cubic cobalt aluminide (CoAl) (Pm-3m, #221), triaxial tension, σ_1 = σ_2 = σ_3; DFT-r2SCAN (remark: run without spin, though a magnetic state lies lower at the highest stress); stress under hydrostatic tension at 12% mean linear strain: 32.8 GPa; stress under hydrostatic tension at 14% mean linear strain: 33.7 GPa; stress under hydrostatic tension at 16% mean linear strain: 33.9 GPa; stress under hydrostatic tension at 18% mean linear strain: 33.7 GPa; stress under hydrostatic tension at 20% mean linear strain: 33.1 GPa